DFT results

At the r²SCAN-D4/SMD//B3LYP-D4 level, the aqueous cleavage of the Si-O bond of Si(OSiH3)2(OH)-OH (a cluster model of SiO2) by water (3 further explicit waters, in pure water, associative path) (remark: this method missed its lab check) shows a ΔG‡ at 25 °C (maximum rise in G from the reactants or any prior minimum) of 77.5 kJ/mol and a log₁₀(k$_{TST}$/s⁻¹) per bond (pure H₂O, 25 °C) of -0.8. At the LC-ωPBE-D3(BJ)/SMD//B3LYP-D4 level, the aqueous cleavage of the Hf-N bond of Hf(OH)3-NHHf(OH)3 (a cluster model of the oxidised surface of a nitride of Hf) by H3PO4 (3 further explicit waters, etchant at 1 mol/L, an alternative to the lowest path found, a path on which the metal first binds the new group) (remark: this method missed its lab check; the metal has fewer neighbors than in many solids, so may react far more easily than its film; the metal may hold too few waters; ωB97M-V's barriers on metals are below measured ones; forms with a further bridge, which can be much lower, were left out) shows a ΔG‡ at 25 °C (maximum rise in G from the reactants or any prior minimum) of 82.9 kJ/mol. According to ωB97M-V/C-PCM//B3LYP-D4, HF attack on cluster-modeled low-k organosilicate (Si(CH$_{3}$)F$_{2}$-OSiH$_{3}$) in water with Si-O bond rupture (with 3 extra explicit water molecules and 1 M etchant, via an associative route) (remark: this method missed its lab check) has a ΔG‡ at 25 °C (maximum rise in G from the reactants or any prior minimum) of 62.0 kJ/mol and a log10 of the Eyring rate constant per bond (s⁻¹) at 25 °C and 1 M etchant of 1.9. At the ωB97M-V/C-PCM//B3LYP-D4 level, Si–C bond cleavage by aqueous NH$_{2}$O⁻ in the low-k organosilicate cluster model Si(OSiH$_{3}$)(OH)$_{2}$-CH$_{3}$ (with 3 extra explicit water molecules and 1 M etchant, via an associative route) (remark: this method missed its lab check; B3LYP-D4 and ωB97M-V disagree, so the saddle may be misplaced) shows a ΔG‡ at 25 °C (maximum rise in G from the reactants or any prior minimum) of 148.5 kJ/mol and a log10 of the Eyring rate constant per bond (s⁻¹) at 25 °C and 1 M etchant of -13.2. At the ωB97M-V/C-PCM//B3LYP-D4 level, the aqueous oxidation of the Ge-Ge bond of Ge(OGeH3)3-GeH3 (a cluster model of germanium under its native oxide) by HO2⁻ (3 addl. explicit H2O, 1 M etchant, alt. path (not lowest found), stepwise oxidation) (remark: this method missed its lab check; rough, as a constrained structure stands in for a saddle; ωB97M-V's barriers for Ge and SiGe are far above those from measured etch rates) shows a ΔG‡ at 25 °C (maximum rise in G from the reactants or any prior minimum) of 76.9 kJ/mol. At the ωB97M-V/SMD//B3LYP-D4 level, Hf-O bond breaking by H2O in the water-solvated Hf(OH)$_{3}$-OHf(OH)$_{3}$ cluster model of HfO$_{2}$ (no additional explicit waters, 1 M etchant, hydrolysis path) (remark: this method missed its lab check; the metal has fewer neighbors than in many solids, so may react far more easily than its film; the metal may hold too few waters; ωB97M-V's barriers on metals are below measured ones; forms with a further bridge, which can be much lower, were left out) shows a ΔG‡ at 25 °C (maximum rise in G from the reactants or any prior minimum) of 52.7 kJ/mol and a log₁₀(k$_{TST}$/s⁻¹) per bond (pure H₂O, 25 °C) of 3.6. According to PBE0-D3(BJ)/SMD//B3LYP-D4, the aqueous cleavage of the Si-N bond of Si(NH2)2(OH)-NHSiH3 (a cluster model of silicon nitride) by acid hydrolysis with H3O⁺ (1 further explicit water, etchant at 1 mol/L, an alternative to the lowest path found, associative path) (remark: this method missed its lab check; with so few waters the barrier may be far off; ωB97M-V's Si-N barriers are far below those from measured etch rates) has a ΔG‡ at 25 °C (maximum rise in G from the reactants or any prior minimum) of 92.3 kJ/mol. At the r²SCAN-D4/SMD//B3LYP-D4 level, the aqueous-phase hydrolysis of the Si-O linkage by H$_{3}$O⁺ in the Si(OSiH$_{3}$)F$_{2}$-OSiH$_{3}$ cluster representing SiO$_{2}$ (with 2 extra explicit water molecules and 1 M etchant, via an associative route) (remark: this method missed its lab check; a lower path may exist; probably too high, as the hydronium must stay beside the bond) shows a ΔG‡ at 25 °C (maximum rise in G from the reactants or any prior minimum) of 83.6 kJ/mol and a log10 of the Eyring rate constant per bond (s⁻¹) at 25 °C and 1 M etchant of -1.8. At the ωB97M-V/C-PCM//B3LYP-D4 level, the aqueous oxidation of the Si-Sb bond of SiH2(OH)-SbH2 (a cluster model of antimony-doped silicon) by ClO⁻ (3 further explicit waters, etchant at 1 mol/L, one-step oxidation) (remark: this method missed its lab check; only the oxidant's O transfer was searched, and its Cl transfer may be much faster) shows a ΔG‡ at 25 °C (maximum rise in G from the reactants or any prior minimum) of 38.8 kJ/mol and a log10 of the Eyring rate constant per bond (s⁻¹) at 25 °C and 1 M etchant of 6.0. According to PBE0-D3(BJ)/SMD//B3LYP-D4, the aqueous-phase hydrolysis of the Ti-O linkage by H$_{3}$O⁺ in the Ti(OH)$_{3}$-OTi(OH)$_{3}$ cluster representing TiO$_{2}$ (microsolvated by 4 additional H2O, c(etchant) = 1 mol/L, bond hydrolysis) (remark: this method missed its lab check; the metal has fewer neighbors than in many solids, so may react far more easily than its film; the metal may hold too few waters; ωB97M-V's barriers on metals are below measured ones; forms with a further bridge, which can be much lower, were left out) has a ΔG‡ at 25 °C (maximum rise in G from the reactants or any prior minimum) of 56.5 kJ/mol and a log10 of the Eyring rate constant per bond (s⁻¹) at 25 °C and 1 M etchant of 2.9. At the LC-ωPBE-D3(BJ)/SMD//B3LYP-D4 level, the hydrolysis of the Si-H bond of SiH$_{2}$(GeH$_{3}$)-H (a cluster model of SiGe) by water assisted by NH$_{3}$ in aqueous solution (with 3 extra explicit water molecules and 1 M etchant, via an associative route) (remark: this method missed its lab check) shows a ΔG‡ at 25 °C (maximum rise in G from the reactants or any prior minimum) of 94.8 kJ/mol and a log10 of the Eyring rate constant per bond (s⁻¹) at 25 °C and 1 M etchant of -3.8. At the r²SCAN-D4/SMD//B3LYP-D4 level, the aqueous cleavage of the Ga-O bond of Ga(OH)2(H2O)-OSi(OH)3 (a cluster model of a silicate of Ga) by H3PO4 (3 further explicit waters, etchant at 1 mol/L, a path on which the metal first binds the new group) (remark: this method missed its lab check; the metal has fewer neighbors than in many solids, so may react far more easily than its film; the metal may hold too few waters; ωB97M-V's barriers on metals are below measured ones; forms with a further bridge, which can be much lower, were left out) shows a ΔG‡ at 25 °C (maximum rise in G from the reactants or any prior minimum) of 28.4 kJ/mol and a log10 of the Eyring rate constant per bond (s⁻¹) at 25 °C and 1 M etchant of 7.8. At the PBE0-D3(BJ)/SMD//B3LYP-D4 level, the H$_{2}$O$_{2}$-induced oxidation in water of the Ge–S linkage in a GeH$_{2}$(OH)–SGeH$_{3}$ cluster representing GeS$_{2}$ (3 further explicit waters, etchant at 1 mol/L, a second alternative to the lowest path found, multistep oxidation) (remark: this method missed its lab check; rough, as a constrained structure stands in for a saddle) shows a ΔG‡ at 25 °C (maximum rise in G from the reactants or any prior minimum) of 133.0 kJ/mol. At the ωB97M-V/C-PCM//B3LYP-D4 level, the aqueous cleavage of the Hf-N bond of HfF3-NHHf(OH)3 (a cluster model of the oxidised surface of a nitride of Hf) by acid hydrolysis with H3O⁺ (3 further explicit waters, etchant at 1 mol/L, hydrolysis) (remark: this method missed its lab check; the metal has fewer neighbors than in many solids, so may react far more easily than its film; the metal may hold too few waters; ωB97M-V's barriers on metals are below measured ones; forms with a further bridge, which can be much lower, were left out) shows a ΔG‡ at 25 °C (maximum rise in G from the reactants or any prior minimum) of 83.6 kJ/mol and a log10 of the Eyring rate constant per bond (s⁻¹) at 25 °C and 1 M etchant of -1.8. According to ωB97M-V/SMD//B3LYP-D4, the aqueous cleavage of the Si-N bond of Si(NH2)3-NH2 (a cluster model of silicon nitride) by HF (6 further explicit waters, etchant at 1 mol/L, an alternative to the lowest path found, associative path) (remark: this method missed its lab check; ωB97M-V's Si-N barriers are far below those from measured etch rates) has a ΔG‡ at 25 °C (maximum rise in G from the reactants or any prior minimum) of 28.4 kJ/mol. According to ωB97M-V/SMD//B3LYP-D4, the cleavage of the Si–Ge bond by aqueous NH$_{2}$O⁻ in the SiH(OH)$_{2}$-GeH$_{3}$ cluster model of SiGe (with 3 extra explicit water molecules and 1 M etchant, via an associative route) (remark: this method missed its lab check; ωB97M-V's barriers for Ge and SiGe are far above those from measured etch rates) has a ΔG‡ at 25 °C (maximum rise in G from the reactants or any prior minimum) of 41.5 kJ/mol and a log10 of the Eyring rate constant per bond (s⁻¹) at 25 °C and 1 M etchant of 5.5. At the ωB97M-V/C-PCM//B3LYP-D4 level, the aqueous cleavage of the Si-N bond of SiF3-NHCH3 (a cluster model of SiCN) by water (helped by H3PO4) (3 further explicit waters, etchant at 1 mol/L, associative path) (remark: this method missed its lab check; ωB97M-V's Si-N barriers are far below those from measured etch rates) shows a ΔG‡ at 25 °C (maximum rise in G from the reactants or any prior minimum) of 50.5 kJ/mol and a log10 of the Eyring rate constant per bond (s⁻¹) at 25 °C and 1 M etchant of 3.9. According to PBE0-D3(BJ)/SMD//B3LYP-D4, the H$_{2}$O$_{2}$-induced oxidation in water of the In–Sb linkage in an InCl$_{2}$(H$_{2}$O)–SbH$_{2}$ cluster representing InSb (3 addl. explicit H2O, 1 M etchant, alt. path (not lowest found), stepwise oxidation) (remark: this method missed its lab check; the vibrations don't confirm a saddle; the metal has fewer neighbors than in many solids, so may react far more easily than its film; the metal may hold too few waters; ωB97M-V's barriers on metals are below measured ones) has a ΔG‡ at 25 °C (maximum rise in G from the reactants or any prior minimum) of 92.4 kJ/mol. At the ωB97M-V/SMD//B3LYP-D4 level, Hf–N bond scission in HfF$_{3}$-NHHf(OH)$_{3}$ (oxidized Hf nitride surface cluster) by aqueous HF in the presence of H$_{3}$O⁺ (3 extra explicit H2O, [preassociated etchant] = 1 M, via initial coordination of the entering group to the metal) (remark: this method missed its lab check; the metal has fewer neighbors than in many solids, so may react far more easily than its film; the metal may hold too few waters; ωB97M-V's barriers on metals are below measured ones; forms with a further bridge, which can be much lower, were left out) shows a ΔG‡ at 25 °C (maximum rise in G from the reactants or any prior minimum) of 48.7 kJ/mol and a log10 of the Eyring rate constant per bond (s⁻¹) at 25 °C and 1 M preassociated etchant of 4.3.